First-principles data

K2GePoO6 (space group R3) by r2SCAN => shortest Ge–O distance 1.91 Å, shortest Po–O distance 2.05 Å, shortest K–O distance 2.58 Å
SrEuMgWO6 (space group F-43m) by r2SCAN => Sr-site Vzz 0.00 ×10²¹ V/m², Eu-site Vzz 0.00 ×10²¹ V/m², Mg-site Vzz 0.00 ×10²¹ V/m², W-site Vzz 0.00 ×10²¹ V/m², O-site Vzz -0.45 ×10²¹ V/m², EFG asymmetry parameter η at the O site 0.80
C14H11NO3S (space group P-1) by r2SCAN+rVV10 shifted to the HSE06 gap => long-wavelength refractive index 1.83, high-frequency relative permittivity 3.33, index of refraction at 589 nm 1.89, birefringence in the long-wavelength limit 0.252, birefringence at 589 nm 0.291, Abbe number Vd 18
Ba4As2S (space group Fd-3m) by r2SCAN + SOC => valence-band spin splitting Δv 0.00 meV, k-linear spin-splitting coefficient of the valence band 0.00 eV Å, conduction-band spin splitting 0.00 meV, coefficient α of the linear-in-k spin splitting in the conduction band 0.00 eV Å
BaIrZnGa2 (space group P4/mmm) by r2SCAN => interband imaginary permittivity ε″ at 3 eV 18, interband imaginary permittivity ε″ at 5 eV 8.4
La4SiTe2Se (space group P2/m) by r2SCAN+rVV10 => spectral width of the hyperbolic regime 0.00 eV, average interband dielectric loss factor ε″ over the 800–2500 nm band 6.7
NH4LaCl4 (space group I41/a) by r2SCAN => ΔE(VB1–VB2) 0.16 eV
Au9Zn4 (space group I4/m) by r2SCAN => interband imaginary permittivity ε″ at 3 eV 7.1, interband imaginary permittivity ε″ at 5 eV 4.5
CaRhPtGa2 (space group P4/nmm) by r2SCAN => free-carrier plasma frequency 4.59 eV, root-mean-square Fermi velocity 6.30 ×10⁵ m/s, λ × ρ0 15.3 ×10⁻¹⁶ Ω m², plasma frequency along the direction where it is lowest 3.53 eV, largest intraband plasma frequency 5.03 eV, ρλ along the most favorable axis 12.7 ×10⁻¹⁶ Ω m²
CaRh4In6 (space group I-42m) by r2SCAN => interband imaginary permittivity ε″ at 0.5 eV 85, interband imaginary permittivity ε″ at 0.75 eV 48, interband imaginary permittivity ε″ at 1 eV 41, interband imaginary permittivity ε″ at 1.25 eV 26, interband imaginary permittivity ε″ at 1.5 eV 20, interband imaginary permittivity ε″ at 2 eV 16
Cs2RbIF6 (space group P-1) by r2SCAN shifted to the HSE06 gap => energy at which direct absorption first reaches 1 per micrometre 5.07 eV, calculated E_onset − Eg 0.18 eV, energy at which direct absorption first reaches 10 per micrometre 6.88 eV, 589 nm absorption coefficient due to k-conserving transitions 0.00 per μm, maximum theoretical PV efficiency for a 0.5-micrometer-thick absorber (direct absorption only) 0.0 %
Ag3SnTe4 (space group Pmn21) by r2SCAN+rVV10 => per-atom electron population of the occupied Ag(4d) states 9.8, centre of gravity of the occupied Ag 4d states with respect to the Fermi energy -3.99 eV, per-atom electron population of the occupied Sn(5s) states 1.4, centre of gravity of the occupied Sn 5s states with respect to the Fermi energy -7.96 eV, per-atom electron population of the occupied Sn(5p) states 2.2, per-atom electron population of the occupied Te(5s) states 1.8
KSO2Br (space group Pmmn) by r2SCAN+rVV10 => per-atom electron population of the occupied O(2p) states 4.7, centroid of the occupied O 2p PDOS (E_VBM = 0) -4.20 eV
MnSbO (space group P4/nmm) by r2SCAN+rVV10 (remark: metallic, and in good metals electrons carry most of the heat) => Pugh's ratio B/G 2.41, vl 4.26 km s⁻¹, vt 2.20 km s⁻¹, vm 2.46 km s⁻¹, Debye temperature 273 K, minimal lattice thermal conductivity (k_min) 0.67 W/mK
Hf2BN (space group Cmcm) by r2SCAN => C11 411 GPa, C12 172 GPa, C13 121 GPa, C22 343 GPa, C23 145 GPa, C33 456 GPa
YbMgGe (space group Pnma) by r2SCAN => interband imaginary permittivity ε″ at 0.5 eV 31, interband imaginary permittivity ε″ at 0.75 eV 16, interband imaginary permittivity ε″ at 1 eV 14, interband imaginary permittivity ε″ at 1.25 eV 11, interband imaginary permittivity ε″ at 1.5 eV 10, interband imaginary permittivity ε″ at 2 eV 22
Mg2Pd3 (space group C2/m) by r2SCAN => unscreened Drude plasma energy 5.19 eV, lowest bare plasma energy over all polarisations 4.73 eV, Q_LSP (−ε′/ε″) at 633 nm 0.54, solar energy absorption of an opaque layer 34 %, daylight transmittance of a 10 nm film 28 %, spectral width of the hyperbolic regime 0.00 eV
AcAsO (space group Cmcm) by HSE06 => calculated band gap 0.00 eV
C22H28N2O6 (space group P-1) by r2SCAN+rVV10 => volume per atom 8.6 Å^3/atom
CeZnPN (space group R-3m) by r2SCAN shifted to the HSE06 gap => refractive index for 589 nm light polarised normal to the c axis 4.46, refractive index along the c axis at 589 nm 5.26
Rb2GeBr2Cl4 (space group I4/mmm) by r2SCAN+rVV10 shifted to the HSE06 gap => calculated E_onset − Eg 0.60 eV, energy at which direct absorption first reaches 10 per micrometre 3.96 eV, 589 nm absorption coefficient due to k-conserving transitions 0.00 per μm, maximum theoretical PV efficiency for a 0.5-micrometer-thick absorber (direct absorption only) 3.0 %
C24H24FeN6O2S2 (space group P-1) by r2SCAN+rVV10 => mean Bader charge on nitrogen atoms -1.37 e, mean Bader charge on hydrogen atoms 0.12 e, mean Bader charge on iron atoms 1.54 e, mean Bader charge on carbon atoms 0.25 e, mean Bader charge on oxygen atoms -1.22 e, mean Bader charge on sulfur atoms 0.20 e
Ra4Pd (space group P2/m) by r2SCAN+rVV10 => total DOS at the Fermi energy calculated with SOC 0.53 per eV per atom
Sc5Ir2Ga5 (space group Immm) by r2SCAN => average atomic basin volume of scandium from Bader analysis 12.0 Å3, average atomic basin volume of iridium from Bader analysis 26.6 Å3, average atomic basin volume of gallium from Bader analysis 20.6 Å3